Simulation summary

Within r2SCAN meta-GGA, Au3Zr6C4 (P63/mmc) is found to have a cell volume per atom of 16.0 A^3/atom.

Within r2SCAN meta-GGA, AlPd4Ni (Cmmm) is found to have a largest atomic magnetic moment of 0.89 μ_B, a magnetization of 0.00 T, an absolute DOS spin polarization at E_F of 0.00 % and an energetic preference for ferromagnetism over the lowest-lying alternative ordering of -11 meV per magnetic atom.

Within r²SCAN+U, murdochite-type MnMg6O8 is found to have an E_f of -2.85 eV atom⁻¹.

GaTi4Hf2CsSi9Te2 (Imm2) was studied in r²SCAN+rVV10, where its magnetic moment per atom equals 0.00 Bohr magnetons per atom.